DFT results

Crystal & Case & Functional & Bader charge of the reacting Mo atom at the transition state [e] & Bader charge of the reacting C atom at the transition state [e] & Bader charge of the reacting S atom at the transition state [e] \\
\hline
clean Mo(110) surface & reaction C2H5S* → C2H5* + S* at a full inhibitor layer of diethyl disulfide (bound by Et2S2 → 2 C2H5S*; 2.6 per nm²), 1.54 nm² of surface per supercell & r2SCAN+rVV10 & 0.30 & -0.20 & -0.77 \\